Computed values

With RPBE, we obtain for RuAl (CsCl prototype) with Al replaced by Cu at the Σ5 [001](310) STGB (1.18 solute atoms/nm²) (remark: not checked against measurements) a ΔE_seg, most stable site, referenced to the like site in bulk RuAl (negative for binding) of -0.87 eV.